crystal, symmetry, system, method, result
Al3Zr (zirconium trialuminide), P4/mmm, lattice parameters set to Mg3Zr values, DFT-LDA, electronic density of states near the Fermi level (within about 0.2 eV) 0.814 states/eV per atom; average v_F 4.000 10⁵ m/s
NbPt2S6, C2/m, -, HSE, electronic density of states near the Fermi level (within about 0.2 eV) 0.272 states/eV per atom